First-principles data

r2SCAN+rVV10 run on Si0.5Ge0.5(100) with OH-terminated Si and H-terminated Ge on every dimer, on alternate sides of the row, reaction O-H* + TiCl4 → O-TiCl3* + HCl (first ligand exchange), slab model with a 1.22 nm² lateral cell (remark: one random arrangement of the alloy) finished: Ti-O bond length of the newly formed bond in the product = 1.75 Å